Calculated properties

HSE06 on r²SCAN geometries predicts that an O atom (bonded to 1 Ga and 3 Zn at 1.84 to 2.22 Å) in amorphous InGaZnO4 (a-InGaZnO4) (melt-quench model no. 5, without defects) (remark: such values missed their lab check; a learned potential made the glass) has a quadrupole coupling C_Q of ¹⁷O of -2.39 MHz. r²SCAN+rVV10 gives a C atom (in C2H6Si; bonded to 3 H and Si) of the adsorbed product of the step SiMe3* → SiMe2* + Me* (earlier: SiMe3(NMe2) dissociates at its bond to NMe2) on pristine Mo(110) (adsorbed at a surface density of 0.89 × 10¹⁴ per cm²) (remark: the product may have lower forms) a bond length C-H of 1.09 Å, a bond length C-Si of 1.89 Å and a height above the adsorbate-free surface's top heavy atom of 3.6 Å. r²SCAN+rVV10 gives the reaction O-H* + RuO4 → O-RuO3(OH)* on dried amorphous SiO2, with strained, exposed Si and 1.4 free OH per nm² (1.45 nm² cell) (remark: one patch of a glass that a learned potential made; the slab has a lower form) a H-O distance at the transition state (a bond that the reaction forms) of 1.11 Å, a Ru-O distance at the transition state (a bond that the reaction forms) of 2.23 Å, a O-H distance at the transition state (a bond that the reaction breaks) of 1.33 Å and a lower bound on the transition state's imaginary frequency of 776 cm-1. ωB97M-V//r²SCAN+rVV10 predicts that the etch step (*Si)SiHF2 + HF(g) → *SiH + SiHF3(g) (HF breaking the last Si-Si back bond) on H-terminated Si(111) with one H per top-layer Si atom (simulation cell with a 1.15 nm² cross-section parallel to the surface) (remark: r2SCAN+rVV10 missed its lab check on barriers) has an activation barrier (from the adsorbed state) of 1.57 eV, a transition-state energy (relative to the separated reactants) of 1.30 eV and a reverse barrier (from the adsorbed products) of 2.90 eV. RPBE//r²SCAN+rVV10 predicts that the reaction O-H* + SiH2(NEt2)2 → O-SiH2(NEt2)* + HNEt2 (first ligand exchange) on hydroxylated monoclinic HfO2(-111) surface with terminal and bridging OH densities of 2.3 and 2.3 nm⁻², respectively (cell cross-section 1.31 nm² parallel to the surface) (remark: not checked against measurements; the by-product is still bonded; the reference surface relaxed to a lower form) has a reaction energy (from the separated reactants to the adsorbed products, before desorption) of 0.99 eV and a desorption energy of the gaseous product of -0.57 eV. r²SCAN+rVV10//rev-vdW-DF2 predicts that the reaction Ru(EtCp)2* → Ru(cyclo[C(CH2CH2)CHCHCHCH])(EtCp)* + H* on Ru(10-11) (remark: the same calculation in rev-vdW-DF2 missed its lab check) has an activation barrier from the adsorbed reactant of 0.77 eV and an energy of the transition state relative to the gas-phase reactant of -1.29 eV.